Simulation summary

When CH$_{3}$CH$_{2}$CH$_{2}$N(CH$_{3}$)CH$_{3}$ adsorbed on Al-terminated theta-CuAl$_{2}$(001) is calculated with detailed balance with unit sticking on rev-vdW-DF2 (remark: this method missed its lab check on binding energies), the log10(k$_{d}$/s⁻¹) for desorption at 200 °C is 7.5, the log10(k$_{d}$/s⁻¹) for desorption at 300 °C is 9.3 and the log10(k$_{d}$/s⁻¹) for desorption at 400 °C is 10.5.
When CH3CHCH2 adsorbed on Mo/Si-terminated tetragonal MoSi2(110) is calculated with detailed balance with unit sticking on optB88-vdW//rev-vdW-DF2 (remark: the same calculation in rev-vdW-DF2 missed its lab check on binding energies), the log10(k$_{d}$/s⁻¹) for desorption at 200 °C is 6.2, the log10(k$_{d}$/s⁻¹) for desorption at 300 °C is 8.3 and the log10(k$_{d}$/s⁻¹) for desorption at 400 °C is 9.8.
When Br atom adsorbed on the W(110) surface is calculated with detailed balance with unit sticking on optB88-vdW//rev-vdW-DF2 (remark: the same calculation in rev-vdW-DF2 missed its lab check on binding energies), the log10(k$_{d}$/s⁻¹) for desorption at 200 °C is -26.1, the log10(k$_{d}$/s⁻¹) for desorption at 300 °C is -19.1 and the log10(k$_{d}$/s⁻¹) for desorption at 400 °C is -14.1.
We ran detailed balance with unit sticking on r²SCAN+rVV10//rev-vdW-DF2 on RhCl(PF3)2(ads) on Rh(211) (remark: the same calculation in rev-vdW-DF2 missed its lab check on binding energies; a bond is so stretched that an adsorbate may be little more than its pieces; some starts fell apart, so it may be short-lived; the slab's lower magnetic state isn't used) and found that its log10(k$_{d}$/s⁻¹) for desorption at 200 °C is -32.8, its log10(k$_{d}$/s⁻¹) for desorption at 300 °C is -24.1 and its log10(k$_{d}$/s⁻¹) for desorption at 400 °C is -17.9.
When SiI$_{3}$CH$_{3}$ adsorbate on NbSi$_{2}$(10$\bar{1}$2), Si-terminated is calculated with detailed balance with unit sticking on r²SCAN+rVV10//rev-vdW-DF2 (remark: the same calculation in rev-vdW-DF2 missed its lab check on binding energies; an adsorbed state has a lower form, perhaps behind a barrier), the log10(k$_{d}$/s⁻¹) for desorption at 200 °C is 9.8, the log10(k$_{d}$/s⁻¹) for desorption at 300 °C is 11.0 and the log10(k$_{d}$/s⁻¹) for desorption at 400 °C is 11.9.
When Al(CH$_{3}$CH(CH$_{2}$)CH$_{3}$)F$_{2}$ on the Al-terminated γ-TiAl(110) surface is calculated with detailed balance with unit sticking on optB88-vdW//rev-vdW-DF2 (remark: the same calculation in rev-vdW-DF2 missed its lab check on binding energies), the log10(k$_{d}$/s⁻¹) for desorption at 200 °C is -3.7, the log10(k$_{d}$/s⁻¹) for desorption at 300 °C is 0.1 and the log10(k$_{d}$/s⁻¹) for desorption at 400 °C is 2.7.
When SiH3N(C(CH3)(NCH3))(CH3) adsorbed on Si-terminated MnP-type RhSi(011) (axes b < a < c) is calculated with detailed balance with unit sticking on rev-vdW-DF2 (remark: this method missed its lab check on binding energies; some starts fell apart, so it may be short-lived), the log10(k$_{d}$/s⁻¹) for desorption at 200 °C is 1.9, the log10(k$_{d}$/s⁻¹) for desorption at 300 °C is 4.9 and the log10(k$_{d}$/s⁻¹) for desorption at 400 °C is 6.9.
When Ir(MeCp)(chd) adsorbed on Ir(211) (chd: 1,3-cyclohexadiene) is calculated with detailed balance with unit sticking on r²SCAN+rVV10//rev-vdW-DF2 (remark: the same calculation in rev-vdW-DF2 missed its lab check on binding energies; some starts fell apart, so it may be short-lived), the log10(k$_{d}$/s⁻¹) for desorption at 200 °C is -40.3, the log10(k$_{d}$/s⁻¹) for desorption at 300 °C is -29.8 and the log10(k$_{d}$/s⁻¹) for desorption at 400 °C is -22.5.
We ran detailed balance with unit sticking on r²SCAN+rVV10//rev-vdW-DF2 on AlCpCl2 adsorbed on Al/Rh-terminated RhAl(110) (remark: the same calculation in rev-vdW-DF2 missed its lab check on binding energies) and found that its log10(k$_{d}$/s⁻¹) for desorption at 200 °C is -12.7, its log10(k$_{d}$/s⁻¹) for desorption at 300 °C is -7.2 and its log10(k$_{d}$/s⁻¹) for desorption at 400 °C is -3.4.
When CH$_{3}$CHCHC(CH$_{3}$)O* on Al/Ir-terminated IrAl(110) is calculated with detailed balance with unit sticking on r²SCAN+rVV10//rev-vdW-DF2 (remark: the same calculation in rev-vdW-DF2 missed its lab check on binding energies), the log10(k$_{d}$/s⁻¹) for desorption at 200 °C is -2.9, the log10(k$_{d}$/s⁻¹) for desorption at 300 °C is 1.0 and the log10(k$_{d}$/s⁻¹) for desorption at 400 °C is 3.7.
We ran detailed balance with unit sticking on optB88-vdW//rev-vdW-DF2 on cyclo[CH(CH3)CH2CH2CH2CH2] adsorbed on Si-terminated ZrSi2(021) (axes c < a < b) (remark: the same calculation in rev-vdW-DF2 missed its lab check on binding energies) and found that its log10(k$_{d}$/s⁻¹) for desorption at 200 °C is 10.4, its log10(k$_{d}$/s⁻¹) for desorption at 300 °C is 11.4 and its log10(k$_{d}$/s⁻¹) for desorption at 400 °C is 12.1.
We ran detailed balance with unit sticking on r²SCAN+rVV10//rev-vdW-DF2 on tmeda adsorbed on Ni-terminated δ-Ni2Si(100) (axes b < a < c) (tmeda: tetramethylethylenediamine) (remark: the same calculation in rev-vdW-DF2 missed its lab check on binding energies) and found that its log10(k$_{d}$/s⁻¹) for desorption at 200 °C is -9.2, its log10(k$_{d}$/s⁻¹) for desorption at 300 °C is -4.2 and its log10(k$_{d}$/s⁻¹) for desorption at 400 °C is -0.8.
We ran detailed balance with unit sticking on r²SCAN+rVV10//rev-vdW-DF2 on PH$_{3}$* on Co/Si-terminated CoSi$_{2}$(110) (remark: the same calculation in rev-vdW-DF2 missed its lab check on binding energies) and found that its log10(k$_{d}$/s⁻¹) for desorption at 200 °C is 0.6, its log10(k$_{d}$/s⁻¹) for desorption at 300 °C is 3.1 and its log10(k$_{d}$/s⁻¹) for desorption at 400 °C is 4.9.
When MoOCl4 adsorbed on Mo(110) is calculated with detailed balance with unit sticking on rev-vdW-DF2 (remark: this method missed its lab check on binding energies; some starts fell apart, so it may be short-lived), the log10(k$_{d}$/s⁻¹) for desorption at 200 °C is -46.6, the log10(k$_{d}$/s⁻¹) for desorption at 300 °C is -35.5 and the log10(k$_{d}$/s⁻¹) for desorption at 400 °C is -27.7.
When H$_{2}$O* on N/Ti-terminated TiN(100) is calculated with detailed balance with unit sticking on rev-vdW-DF2 (remark: this method missed its lab check on binding energies), the log10(k$_{d}$/s⁻¹) for desorption at 200 °C is 9.5, the log10(k$_{d}$/s⁻¹) for desorption at 300 °C is 10.4 and the log10(k$_{d}$/s⁻¹) for desorption at 400 °C is 11.1.
When adsorbed NO on Si-terminated C54-TiSi$_{2}$(111) is calculated with detailed balance with unit sticking on rev-vdW-DF2 (remark: this method missed its lab check on binding energies), the log10(k$_{d}$/s⁻¹) for desorption at 200 °C is -10.7, the log10(k$_{d}$/s⁻¹) for desorption at 300 °C is -5.8 and the log10(k$_{d}$/s⁻¹) for desorption at 400 °C is -2.4.
We ran detailed balance with unit sticking on rev-vdW-DF2 on the BH$_{2}$N(C(CH$_{3}$)(NCH$_{3}$))(CH$_{3}$) surface species on ruthenium (10$\bar{1}$5) (remark: this method missed its lab check on binding energies) and found that its log10(k$_{d}$/s⁻¹) for desorption at 200 °C is -18.7, its log10(k$_{d}$/s⁻¹) for desorption at 300 °C is -11.9 and its log10(k$_{d}$/s⁻¹) for desorption at 400 °C is -7.2.
We ran detailed balance with unit sticking on r²SCAN+rVV10//rev-vdW-DF2 on Co(tmeda)Cl2 adsorbed on Co/Si-terminated CoSi(100) (tmeda: tetramethylethylenediamine) (remark: the same calculation in rev-vdW-DF2 missed its lab check on binding energies; the energy of spin polarization is rev-vdW-DF2's; the slab's lower magnetic state isn't used) and found that its log10(k$_{d}$/s⁻¹) for desorption at 200 °C is -12.0, its log10(k$_{d}$/s⁻¹) for desorption at 300 °C is -6.3 and its log10(k$_{d}$/s⁻¹) for desorption at 400 °C is -2.3.
We ran detailed balance with unit sticking on optB88-vdW//rev-vdW-DF2 on CoCp2 adsorbed on Co(0001) (remark: the same calculation in rev-vdW-DF2 missed its lab check on binding energies) and found that its log10(k$_{d}$/s⁻¹) for desorption at 200 °C is 3.3, its log10(k$_{d}$/s⁻¹) for desorption at 300 °C is 5.7 and its log10(k$_{d}$/s⁻¹) for desorption at 400 °C is 7.4.
When NO adsorbed on the Cu(111) surface is calculated with detailed balance with unit sticking on r²SCAN+rVV10//rev-vdW-DF2 (remark: the same calculation in rev-vdW-DF2 missed its lab check on binding energies), the log10(k$_{d}$/s⁻¹) for desorption at 200 °C is 2.9, the log10(k$_{d}$/s⁻¹) for desorption at 300 °C is 5.2 and the log10(k$_{d}$/s⁻¹) for desorption at 400 °C is 6.8.
When SiH$_{2}$Cl$_{2}$ adsorbate on Mo$_{5}$Si$_{3}$(110), Si-terminated is calculated with detailed balance with unit sticking on rev-vdW-DF2 (remark: this method missed its lab check on binding energies), the log10(k$_{d}$/s⁻¹) for desorption at 200 °C is 2.3, the log10(k$_{d}$/s⁻¹) for desorption at 300 °C is 4.8 and the log10(k$_{d}$/s⁻¹) for desorption at 400 °C is 6.5.
When CH$_{3}$* on Al/Co-terminated CoAl(110) is calculated with detailed balance with unit sticking on RPBE//rev-vdW-DF2 (remark: the same calculation in rev-vdW-DF2 missed its lab check on binding energies), the log10(k$_{d}$/s⁻¹) for desorption at 200 °C is -0.7, the log10(k$_{d}$/s⁻¹) for desorption at 300 °C is 2.3 and the log10(k$_{d}$/s⁻¹) for desorption at 400 °C is 4.4.
When N$_{2}$ on the Ru/Si-terminated CsCl-type RuSi(110) surface is calculated with detailed balance with unit sticking on optB88-vdW//rev-vdW-DF2 (remark: the same calculation in rev-vdW-DF2 missed its lab check on binding energies), the log10(k$_{d}$/s⁻¹) for desorption at 200 °C is 10.4, the log10(k$_{d}$/s⁻¹) for desorption at 300 °C is 11.2 and the log10(k$_{d}$/s⁻¹) for desorption at 400 °C is 11.7.
When Si(CH3)3(OCH(CH2N(CH3)2)(CH3)) adsorbed on Ni(111) is calculated with detailed balance with unit sticking on r²SCAN+rVV10//rev-vdW-DF2 (remark: the same calculation in rev-vdW-DF2 missed its lab check on binding energies), the log10(k$_{d}$/s⁻¹) for desorption at 200 °C is 1.1, the log10(k$_{d}$/s⁻¹) for desorption at 300 °C is 4.2 and the log10(k$_{d}$/s⁻¹) for desorption at 400 °C is 6.4.
We ran detailed balance with unit sticking on optB88-vdW//rev-vdW-DF2 on Al(CH$_{3}$)Cl$_{2}$* on Al/Sc-terminated Al$_{3}$Sc(111) (remark: the same calculation in rev-vdW-DF2 missed its lab check on binding energies) and found that its log10(k$_{d}$/s⁻¹) for desorption at 200 °C is -1.0, its log10(k$_{d}$/s⁻¹) for desorption at 300 °C is 2.0 and its log10(k$_{d}$/s⁻¹) for desorption at 400 °C is 4.1.
We ran detailed balance with unit sticking on optB88-vdW//rev-vdW-DF2 on atomic I adsorbed on Hf/N-terminated HfN(100) (remark: the same calculation in rev-vdW-DF2 missed its lab check on binding energies; the program warned about an electronic state) and found that its log10(k$_{d}$/s⁻¹) for desorption at 200 °C is -26.3, its log10(k$_{d}$/s⁻¹) for desorption at 300 °C is -19.3 and its log10(k$_{d}$/s⁻¹) for desorption at 400 °C is -14.4.
We ran detailed balance with unit sticking on r²SCAN+rVV10//rev-vdW-DF2 on WO$_{2}$F$_{2}$ on Si-terminated tetragonal WSi$_{2}$(112) (remark: the same calculation in rev-vdW-DF2 missed its lab check on binding energies) and found that its log10(k$_{d}$/s⁻¹) for desorption at 200 °C is -18.0, its log10(k$_{d}$/s⁻¹) for desorption at 300 °C is -11.8 and its log10(k$_{d}$/s⁻¹) for desorption at 400 °C is -7.4.
When HF/β-Mo$_{2}$N(001) (mixed Mo/N termination) is calculated with detailed balance with unit sticking on RPBE//rev-vdW-DF2 (remark: the same calculation in rev-vdW-DF2 missed its lab check on binding energies), the log10(k$_{d}$/s⁻¹) for desorption at 200 °C is 13.1, the log10(k$_{d}$/s⁻¹) for desorption at 300 °C is 13.4 and the log10(k$_{d}$/s⁻¹) for desorption at 400 °C is 13.5.
When Al(C$_{2}$H$_{5}$)Cl$_{2}$ adsorbate on Al$_{3}$Ta(110), Al-terminated is calculated with detailed balance with unit sticking on rev-vdW-DF2 (remark: this method missed its lab check on binding energies), the log10(k$_{d}$/s⁻¹) for desorption at 200 °C is -3.6, the log10(k$_{d}$/s⁻¹) for desorption at 300 °C is 0.1 and the log10(k$_{d}$/s⁻¹) for desorption at 400 °C is 2.7.
We ran detailed balance with unit sticking on optB88-vdW//rev-vdW-DF2 on Hdmap adsorbed on Al/Ni-terminated NiAl(110) (Hdmap: 1-dimethylamino-2-propanol) (remark: the same calculation in rev-vdW-DF2 missed its lab check on binding energies) and found that its log10(k$_{d}$/s⁻¹) for desorption at 200 °C is 5.2, its log10(k$_{d}$/s⁻¹) for desorption at 300 °C is 7.3 and its log10(k$_{d}$/s⁻¹) for desorption at 400 °C is 8.8.
When Si$_{2}$Cl$_{6}$* on Si/Ti-terminated Ti$_{5}$Si$_{3}$(0001) is calculated with detailed balance with unit sticking on optB88-vdW//rev-vdW-DF2 (remark: the same calculation in rev-vdW-DF2 missed its lab check on binding energies; the program warned about an electronic state; some starts fell apart, so it may be short-lived), the log10(k$_{d}$/s⁻¹) for desorption at 200 °C is 4.9, the log10(k$_{d}$/s⁻¹) for desorption at 300 °C is 7.0 and the log10(k$_{d}$/s⁻¹) for desorption at 400 °C is 8.4.